DFT-r2SCAN run on AuPtLa4 (space group No. 11) (remark: metallic, and in good metals electrons carry most of the heat) finished: ratio of bulk to shear moduli (K/G) = 2.36, compressional wave velocity = 2.72 km/s, transverse elastic wave velocity vt = 1.42 km/s, mean sound speed = 1.58 km/s, Debye temp. = 149 K, minimum phonon thermal conductivity = 0.31 W/(m K)